r2SCAN ΔSCF predicts that an O atom (neighbours Ga at 1.86 Å (which has 3 O), Ga at 1.89 Å (5 O), Zn at 1.93 Å (4 O); 2.48 Å from the defect) at an O vacancy (charge 0; the missing O was bonded to 2 Ga and 1 Zn; nearest metals Ga at 1.5 Å, Ga at 1.6 Å, Zn at 2.1 Å, Zn at 3.4 Å and Ga at 3.5 Å) in amorphous In-Ga-Zn-O (In:Ga:Zn = 1:2:1) (remark: not checked against measurements; a learned potential made the glass) has a ΔEB(O 1s) with respect to the pristine-film O average of -0.10 eV.